Ge3Si (P3m1) was studied in DFT (PBE), where its ΔEf equals 0.03 eV per atom.
GeSi5N8 (R-3m) was studied in DFT (PBEsol) (remark: doubtful: it includes the strain energy of another functional's geometry), where its ΔEf equals -0.97 eV per atom.
Within WC, W6CdSiSe6 (P-6) is found to have a ΔEf of -0.05 eV per atom.
PbTiN2 (R-3m) was studied in SevenNet-l3i5 (machine-learned potential), where its ΔEf equals -0.44 eV per atom.
Within rev-vdW-DF2, LiAgH2 (I41/amd) (remark: doubtful: it includes the strain energy of another functional's geometry) is found to have a ΔEf of -0.04 eV per atom.
Within DFT (PBE), delafossite CuTaN2 is found to have a ΔEf of -0.55 eV per atom.
hexagonal Ta5Si3 was studied in r2SCAN meta-GGA, where its ΔEf equals -0.54 eV per atom. In experiments on Ta5Si3 (I4/mcm), the formation enthalpy is -335 kJ/mol (298 K).
Within revPBE+D3(BJ), La2CuGa (P4/mmm) (remark: doubtful: it includes the strain energy of another functional's geometry) is found to have a ΔEf of -0.29 eV per atom.
Ru2Ga (P63/mmc) was studied in MACE-MPA-0 (machine-learned potential), where its ΔEf equals 0.03 eV per atom.
Within r2SCAN meta-GGA, RbGeBrI2 (Cm) (remark: doubtful: it includes the strain energy of another functional's geometry) is found to have a ΔEf of -1.10 eV per atom.
Pb3SnO (Pm-3m) was studied in DFT (PBE), where its ΔEf equals -0.31 eV per atom.
CaHfH6 (C2/m) was studied in r2SCAN meta-GGA (remark: doubtful: it includes the strain energy of another functional's geometry), where its ΔEf equals -0.41 eV per atom.